## Bi₂InAg in Immm
PBE results
density of states N(E) averaged over approximately EF ± 0.2 eV: 0.493 states/eV per atom
average Fermi velocity: 8.571 10⁵ m/s